Computed values

When Mo$_3$S$_4$Se$_2$ (space group Cm) is calculated with LDA, the harmonic mean of the directional hole effective masses is 0.732 m_e. We ran r2SCAN+D3(BJ) on a Se dopant on a S site (next to 3 Hf) in HfZrS$_4$ (space group P-3m1) (substitution level 1/16) and found that its a is 3.655 Å, its c-axis lattice parameter is 11.76 Å, its ⟨d$_{NN}$⟩ (dopant site, 3-fold coordination) is 2.661 Å and its change in average atomic volume is 0.954 %.